Simulation summary

hydrogenated amorphous silicon carbide (a-SiC:H, 42 at.% H, Si40C44H60 cell), reaction Si-C + HCl → Si-Cl + H-C of one molecule with one Si-C bond, at one 1.88 Å bond picked for a low transition state, with the attacked Si bonded to 3 C and 1 Si, and the leaving C to 2 H and 2 Si at angles of 111°, 111° and 112° to the bond, in the product by r²SCAN+rVV10 (remark: the glass is a bond-switching model) -> Bader charge of the attacked Si 1.93 e, Bader charge of the leaving C -0.72 e, Bader charge of the molecule's Cl -0.77 e, Bader charge of the transferred H 0.00 e